{"compound": "SnSiO4", "space_group": "P312", "method": "PBEsol0", "calculated minimum direct band gap [eV]": 4.504}
{"compound": "KLaSn2O6", "space_group": "P4/mmm", "system": "uniaxially strained by +2.4% along [100], zero transverse strain", "method": "HSE06@PBE", "calculated minimum direct band gap [eV]": 3.443}